Calculated properties

With hybrid DFT (HSE06), we obtain for the oxygen self-interstitial next to silicon at the hafnium position in ferroelectric orthorhombic HfO₂ (lowest-energy structure taken separately for each charge) (remark: not checked against measurements) a transition level above valence band (+1/0) of 1.21 eV, a pressure coefficient of the transition level's height above the valence band (+1/0) of -4 meV/GPa and a pressure coefficient of the transition level's depth below the conduction band (+1/0) of 13 meV/GPa.